First-principles data

According to r²SCAN+rVV10, the ligand transfer O* + WOF4 → O-WOF3* + F*, which hands F to a top Hf atom (originally bonded to 6 O) on clean m-HfO2(-111) (in-plane supercell area: 1.31 nm2) (remark: not checked against measurements; the ligand ends on another atom) has a reaction energy (from the separated reactants to the product, at the best site found) of -3.22 eV.
According to HSE06 on r²SCAN geometries, an O atom (bonded to 1 In, 1 Ga and 2 Zn at 1.97 to 2.16 Å) in amorphous indium gallium zinc oxide with an atomic ratio of In:Ga:Zn = 2:1:2 (sample 6, generated by quenching, no defect introduced) (remark: such values missed their lab check; a learned potential made the glass) has a quadrupole coupling C_Q of ¹⁷O of 3.03 MHz.
At the rev-vdW-DF2//r²SCAN+rVV10 level, the reaction Ba* + F* + SiH4(g) → BaH* + SiH3F(g) at a top Ba atom (originally bonded to 7 F) on BaF2(111) (in-plane supercell area: 1.48 nm2) (remark: not checked against measurements) shows a reaction energy of the ligand's uptake of 1.35 eV.
At the hybrid DFT (HSE06) level, hydrogen interstitial (H_i) in amorphous In-Ge oxide with In:Ge = 5:1 (site with 2 In neighbours, averaged over 6 sites) (remark: a learned potential made the glass; not checked against measurements; in r2SCAN it would probably ionise first at some sites) shows a lowest single-hop barrier (charge -1, H moves among the metals) of 0.83 eV.
According to RPBE on r²SCAN geometries, Sc diffusing by the vacancy mechanism in Al3Ru2 (I4/mmm, no. 139) (on the Al sublattice, in a pair with one Al vacancy) (remark: the same calculation in r2SCAN missed its lab check; an upper bound) has an activation energy of diffusion at a fixed vacancy concentration of 1.06 eV.
According to DFT-PBEsol, a kink in the [1-11]-directed step bounding the (110) terrace of Ta (Im-3m, no. 229) (averaged over tantalum atoms having 12 neighbors within a 3.41 Å radius, from high-index (13 11 -4) without reconstruction, 9.5 Å between kinks, terraces of width 9.6 Å) has an outward displacement from the bulk site (normal to the vicinal surface) of 0.06 Å, a mean change in its bond lengths from the bulk of -0.3 % and a centre of its occupied d states (relative to the Fermi level) of -1.67 eV.
According to r²SCAN + Landauer transport, H at the (114)[1-10] Σ9 STGB of fcc Ir (interstitial impurity, 0.8 impurity atoms per nm²) (remark: this method missed its lab check on pure metals' clean boundaries; a lower structure may exist; may not be converged) has a specific resistance added to the clean boundary's of -0.017 fΩ m², a specific resistance of 0.533 fΩ m², a mean electron reflection probability of 52.1 % and a Landauer conductance per area of 0.9783 ×10¹⁵ S/m².
According to DFT (r2SCAN), an unsupported (111) film with a thickness of 0.71 nm, made of Al3Sc (Pm-3m, no. 221) (3 atomic layers thick, top surface covered by an ordered chlorine overlayer at 3.5 atoms nm⁻², T = 300 K, current ∥ [1-21]) (remark: not checked against measurements; for the clean film: very sensitive to the Fermi level) has a ratio to the clean film's ballistic conductance (along the same crystal direction) of 1.12.
At the r²SCAN molecular dynamics level, the recoil ejection of GeO from the surface of initially bare Ge(100), with buckled dimers (p(2×2)), then modified (added O: 1.6 per nm²) (kick along the outward normal to the group GeO as a whole with ligands that it shared with its neighbours, which has 3 Ge-Ge, 1 Ge-O and 1 O-Ge bonds to the surface and whose Ge lies 0.82 Å below the highest atom, 1.28 nm² cell at 0 K, one trajectory after a recoil of 6.565 eV) shows a rise of the GeO (at 180.13 fs) of 3.50 Å and a rise of the GeO (at 237.76 fs) of 4.00 Å.
According to r²SCAN on HSE06 geometries, Be on B's site next to Si on B's site in h-BN (P63/mmc) (at the measured lattice, charge -1, spin 1/2, about C1 symmetry, nucleus: B with 3 N at 1.40 to 1.47 Å, 2.54 Å from the atom with the most spin) (remark: this charge is never the stable one; in a test radical the isotropic part was over 25% off the all-electron value) has an isotropic ¹¹B hyperfine coupling a of -0.76 MHz and an axial ¹¹B hyperfine coupling b (A∥ = a + 2b) of 1.23 MHz.
At the DFT (r2SCAN) level, O trapped at a vacancy of N in Nb2N (P-31m) (the lowest of the inequivalent N sites, O next to 6 Nb, including the vacancy's formation, O taken from H2O with release of H2, removed N referred to the pure element) (remark: not checked against measurements) shows a solution energy (without zero-point energy) of 1.74 eV and a solution energy (with zero-point energy) of 1.51 eV.
At the HSE06 (partly with r²SCAN force constants) + T-matrix and Boltzmann transport level, Cr on Al's site in wurtzite AlN (P63mc) (neutral, 3 unpaired electrons, 1e20 defects/cm³, 300 K, relaxation-time approximation) (remark: the same calculation in r2SCAN missed its lab check; leaves out scattering by the defect's spin or reorientation; from a small supercell, whose images affect the defect strongly; the force constants are rough) shows a phonon frequency (below which 50% of the heat is carried) of 4.8 THz and a phonon mean free path (below which 50% of the heat is carried) of 91 nm.